Formula; System; Theory; Remark; Result
otherwise H-passivated Si(001)-2×1 surface; reaction AsH2C(CH3)3(g) → AsHC(CH3)3* + H* (dissociative adsorption) at neighbouring atoms of two dimers in one row (bare Si and bare Si), lateral cell area of 2.36 nm²; rev-vdW-DF2//r2SCAN+rVV10; not checked against measurements; "adsorption energy of the reactant before it reacts (negative values mean binding) -1.24 eV; reaction energy ΔE, separated reactants → product -2.79 eV"
an extra Cu atom in amorphous TeO2; mean over cells' lowest sites; PBEsol on r2SCAN geometries; "not checked against measurements; a learned potential made the glass"; "(1+/2+) defect level above the top of the valence band 0.92 eV; (1-/1+) defect level above the top of the valence band 1.65 eV"